Computed values

Calculations on a neutral Si vacancy in SrCoSi (space group P4/nmm) (24-atom cell) with DFT (r2SCAN) yield a mean outward shift of the defect site's first shell of neighbours of -0.032 Å and a largest shift of a host atom of 0.096 Å. With TM, we obtain for Ba4ScBi3O12 (space group Im-3m) a density of states within about 0.4 eV of the Fermi level of 0.155 states/eV per atom. With rev-vdW-DF2, we obtain for a sheet of W2S3Se (space group P21/m) (2 layers) an electron affinity of 3.87 eV. Calculations on a Sn-on-Ge substitution in ScGe (scandium monogermanide) (space group C2/c) (sublattice concentration 1/14) with SOGGA (remark: doubtful: it includes the strain energy of another functional's geometry) yield a substitution energy of 0.69 eV. With DFT (LDA), we obtain for a P-on-S substitution in Zr3SSe4Te (space group P3m1) (sublattice concentration 1/4) (remark: doubtful: the average over energy may be far from the value at the Fermi level itself, and can even change the other way) a density of states within about 0.4 eV of the Fermi level of 0.177 states/eV per atom. Calculations on an Ag-on-Pt substitution in Mg4PtSi2 (space group R-3m) (sublattice concentration 1/4) with DFT (r2SCAN) yield a density of states within about 0.4 eV of the Fermi level of 0.309 states/eV per atom. Calculations on Cs2ZrBr5I (space group I4mm) with revM06 yield a theoretical widest gap near the Fermi level of 5.015 eV and a theoretical gap between filled and empty levels of 5.015 eV. Calculations on Ni2CuAl2 (space group R3m) with DFT (r2SCAN) yield a density of states within about 0.4 eV of the Fermi level of 0.531 states/eV per atom.